Q: What does r²SCAN+U give for rhombohedral Li2FeIO6 [R-3]?
A: The mean atomic volume is 10.0 Å^3/atom.

Q: What does DFT (r2SCAN) give for orthorhombic Mo5SiP2 [Fmmm] (spin polarization neglected)?
A: The mean atomic volume is 13.9 Å^3/atom.